DFT results

ωB97M-V//PBE0-D3(BJ) gives the gas-phase reaction Hf(NH2)4 → Hf(NH2)3 + NH2 (remark: not checked against measurements) a bond dissociation enthalpy at 298 K of 444.5 kJ/mol, a ΔG_r at 298 K and 1 bar of 398 kJ/mol, a ΔG_r at 500 K and 1 bar of 367 kJ/mol and a ΔG_r at 700 K and 1 bar of 338 kJ/mol.

r²SCAN-D4//PBE0-D3(BJ) predicts that the gas-phase reaction SiCpF3 → SiF3 + Cp (remark: not checked against measurements) has a bond dissociation enthalpy at 298 K of 317.4 kJ/mol.

CCSD(T)//PBE0-D3(BJ) predicts that the gas-phase reaction PI2 → PI + I has a bond dissociation enthalpy at 298 K of 189.6 kJ/mol.

CCSD(T)//PBE0-D3(BJ) gives the gas-phase reaction Si(NMe2)3(OH) → Si(NMe2)2(OH) + NMe2 (remark: not checked against measurements) a bond dissociation enthalpy at 298 K of 420.2 kJ/mol.

PBE0-D3(BJ) predicts that the gas-phase reaction TaCl4(OtBu) → TaCl4 + OtBu (remark: not checked against measurements) has a bond dissociation enthalpy at 298 K of 391.8 kJ/mol and a reaction entropy change at 298 K, 1 bar of 184 J/(mol K).

r²SCAN-D4//PBE0-D3(BJ) predicts that the gas-phase reaction GeMe2(NMe2)2 → GeMe(NMe2)2 + Me has a bond dissociation enthalpy at 298 K of 287.8 kJ/mol.

r²SCAN-D4//PBE0-D3(BJ) predicts that the gas-phase reaction Mo(EtCp)(CO)2(NO) → Mo(CO)2(NO) + EtCp (remark: not checked against measurements) has a bond dissociation enthalpy at 298 K of 465.7 kJ/mol.

CCSD(T)//PBE0-D3(BJ) predicts that the gas-phase reaction SbCl2 → SbCl + Cl has a bond dissociation enthalpy at 298 K of 303.1 kJ/mol.

ωB97M-V//PBE0-D3(BJ) predicts that the gas-phase reaction Ru(dmamp)2 → Ru(dmamp) + dmamp (dmamp: 1-dimethylamino-2-methyl-2-propoxo) (remark: not checked against measurements; a ground state's spin is unsure) has a bond dissociation enthalpy at 298 K of 507.2 kJ/mol, a ΔG_r at 298 K and 1 bar of 438 kJ/mol, a ΔG_r at 500 K and 1 bar of 389 kJ/mol and a ΔG_r at 700 K and 1 bar of 341 kJ/mol.

PBE0-D3(BJ) gives the gas-phase reaction MgCl(NEtMe) → MgCl + NEtMe (remark: not checked against measurements) a bond dissociation enthalpy at 298 K of 267.9 kJ/mol and a reaction entropy change at 298 K, 1 bar of 164 J/(mol K).

r²SCAN-D4//PBE0-D3(BJ) predicts that the gas-phase reaction Pd(Me-amd)2 → Pd(Me-amd) + Me-amd (Me-amd: N,N'-dimethylacetamidinato) (remark: not checked against measurements) has a bond dissociation enthalpy at 298 K of 337.1 kJ/mol.

CCSD(T)//PBE0-D3(BJ) predicts that the gas-phase reaction SbF → Sb + F has a bond dissociation enthalpy at 298 K of 388.5 kJ/mol.

PBE0-D3(BJ) predicts that the gas-phase reaction Nb(NEt2)5 → Nb(NEt2)4 + NEt2 (remark: not checked against measurements) has a bond dissociation enthalpy at 298 K of 175.2 kJ/mol and a reaction entropy change at 298 K, 1 bar of 259 J/(mol K).

ωB97M(2)//PBE0-D3(BJ) gives the gas-phase reaction WCl3 → WCl2 + Cl (remark: a ground state's spin is unsure) a bond dissociation enthalpy at 298 K of 429.0 kJ/mol.

CCSD(T)//PBE0-D3(BJ) gives the gas-phase reaction SiF3(OSiH3) → SiF3 + OSiH3 (remark: not checked against measurements) a bond dissociation enthalpy at 298 K of 609.6 kJ/mol.

ωB97M-V//PBE0-D3(BJ) gives the gas-phase reaction Mg(iPrCp)2 → Mg(iPrCp) + iPrCp (remark: not checked against measurements) a bond dissociation enthalpy at 298 K of 344.8 kJ/mol, a ΔG_r at 298 K and 1 bar of 280 kJ/mol, a ΔG_r at 500 K and 1 bar of 233 kJ/mol and a ΔG_r at 700 K and 1 bar of 186 kJ/mol.

r²SCAN-D4//PBE0-D3(BJ) predicts that the gas-phase reaction SnMe3Br → SnMe3 + Br has a bond dissociation enthalpy at 298 K of 356.4 kJ/mol.

r²SCAN-D4//PBE0-D3(BJ) predicts that the gas-phase reaction Y(OH)3 → Y(OH)2 + OH (remark: not checked against measurements) has a bond dissociation enthalpy at 298 K of 501.3 kJ/mol.

ωB97M(2)//PBE0-D3(BJ) gives the gas-phase reaction InMe(OMe)2 → InMe(OMe) + OMe (remark: not checked against measurements) a bond dissociation enthalpy at 298 K of 306.0 kJ/mol.

CCSD(T)//PBE0-D3(BJ) predicts that the gas-phase reaction Hf(MeCp)I3 → Hf(MeCp)I2 + I (remark: not checked against measurements) has a bond dissociation enthalpy at 298 K of 344.3 kJ/mol.

r²SCAN-D4//PBE0-D3(BJ) predicts that the gas-phase reaction Zr(NMe2)2(OiPr)2 → Zr(NMe2)2(OiPr) + OiPr (remark: not checked against measurements) has a bond dissociation enthalpy at 298 K of 461.1 kJ/mol.

ωB97M-V//PBE0-D3(BJ) gives the gas-phase reaction TaCl4(acac) → TaCl3(acac) + Cl (acac: acetylacetonato) a bond dissociation enthalpy at 298 K of 377.0 kJ/mol, a ΔG_r at 298 K and 1 bar of 336 kJ/mol, a ΔG_r at 500 K and 1 bar of 306 kJ/mol and a ΔG_r at 700 K and 1 bar of 277 kJ/mol.

ωB97M(2)//PBE0-D3(BJ) gives the gas-phase reaction InCl2(OH) → InCl(OH) + Cl (remark: not checked against measurements) a bond dissociation enthalpy at 298 K of 363.8 kJ/mol.

r²SCAN-D4//PBE0-D3(BJ) predicts that the gas-phase reaction ZnMe(NC4H8) → ZnMe + NC4H8 (NC4H8: pyrrolidino) (remark: not checked against measurements) has a bond dissociation enthalpy at 298 K of 260.9 kJ/mol.

CCSD(T)//PBE0-D3(BJ) predicts that the gas-phase reaction SiCl3(iPr-amd) → SiCl3 + iPr-amd (iPr-amd: N,N'-diisopropylacetamidinato) (remark: not checked against measurements) has a bond dissociation enthalpy at 298 K of 418.6 kJ/mol.

ωB97M(2)//PBE0-D3(BJ) predicts that the gas-phase reaction InCl2(NH2) → InCl2 + NH2 (remark: not checked against measurements) has a bond dissociation enthalpy at 298 K of 295.7 kJ/mol.

ωB97M(2)//PBE0-D3(BJ) gives the gas-phase reaction Ba(NMe2)2 → Ba(NMe2) + NMe2 (remark: not checked against measurements) a bond dissociation enthalpy at 298 K of 252.1 kJ/mol.

CCSD(T)//PBE0-D3(BJ) predicts that the gas-phase reaction GaMe → Ga + Me (remark: not checked against measurements) has a bond dissociation enthalpy at 298 K of 259.7 kJ/mol.

ωB97M(2)//PBE0-D3(BJ) predicts that the gas-phase reaction RhCp(vtms)(CO) → RhCp(vtms) + CO (vtms: vinyltrimethylsilane) (remark: not checked against measurements) has a bond dissociation enthalpy at 298 K of 167.0 kJ/mol.

CCSD(T)//PBE0-D3(BJ) predicts that the gas-phase reaction Nb(tBu)Cl4 → NbCl4 + tBu (remark: not checked against measurements) has a bond dissociation enthalpy at 298 K of 133.8 kJ/mol.

PBE0-D3(BJ) predicts that the gas-phase reaction WCl5(PMe3) → WCl5 + PMe3 (remark: this method missed its lab check; spin-orbit coupling is treated only roughly) has a bond dissociation enthalpy at 298 K of 153.9 kJ/mol and a reaction entropy change at 298 K, 1 bar of 165 J/(mol K).

ωB97M(2)//PBE0-D3(BJ) predicts that the gas-phase reaction CCl4 → CCl3 + Cl has a bond dissociation enthalpy at 298 K of 286.4 kJ/mol.